First-principles data

TiRuWN3 in P-6; r2SCAN meta-GGA; D_calc 10.53 g/cm3; mean nearest-neighbour distance 2.135 Å; unit-cell edge length a 4.948 Å; c 2.787 Å; mean distance d_avg of the 6 nearest atoms from the Ru site 2.252 Å
Ta2V4C3N3 in P3m1; r2SCAN meta-GGA; D_calc 9.401 g/cm3; mean nearest-neighbour distance 2.094 Å; unit-cell edge length a 2.904 Å; c 15.57 Å; mean distance d_avg of the 6 nearest atoms from the V site 2.092 Å
magnesium manganese mercury telluride MgMn2HgTe4 in Pm; r2SCAN meta-GGA (remark: not the ground state); D_calc 5.264 g/cm3; mean nearest-neighbour distance 2.763 Å; unit-cell edge length a 7.850 Å; unit cell dimension b 4.571 Å; c 7.878 Å; β (conventional cell) 109.4 °
Cs2Mn4Se3S in Amm2; DFT (PBEsol) (remark: not the ground state); D_calc 6.162 g/cm3; mean nearest-neighbour distance 2.509 Å; unit-cell edge length a 5.228 Å; unit cell dimension b 5.229 Å; c 14.88 Å; mean distance d_avg of the 4 nearest atoms from the Mn site 2.330 Å